First-principles data

| formula | symmetry | system | functional | remark | isotropic ⁹¹Zr hyperfine coupling a [MHz] |
|---|---|---|---|---|---|
| ordered Hf0.5Zr0.5O2 | Pc | Mg replacing Hf neighboring W replacing Hf, polar orthorhombic phase, Hf and Zr in alternate (001) planes, charge -2, spin 1, about C1 symmetry, nucleus: Zr with 7 O at 2.03 to 2.26 Å, 3.4 Å from the atom with the most spin | PBEsol on HSE06 geometries | hardly checked against measurements for such a metal; the isotropic part is numerically unsure by about 3 MHz; the isotropic part lacks core polarization | -9.16 |